Simulation summary

Q: What does G₀W₀@HSE06 give for Cu4KAsS4 (space group P2_1) (structure from r2SCAN relaxation)?
A: The theoretical least direct gap is 2.66 eV.

Task: estimate the DFT-HSE06 result for Cs8I3Br4 (space group C2/m).
Answer: theoretical least direct gap 0.68 eV and theoretical band gap with spin-orbit coupling 0.49 eV

Task: estimate the DFT-HSE06 result for monoclinic copper(II) oxide (space group C2/c).
Answer: theoretical least direct gap 2.81 eV

Q: What does GW (G₀W₀@r2SCAN) give for CdCu2SiSe2S2 (space group Fmm2)?
A: The theoretical least direct gap is 1.92 eV, the theoretical band gap with spin-orbit coupling is 1.91 eV and the theoretical least direct gap with spin-orbit coupling is 1.91 eV.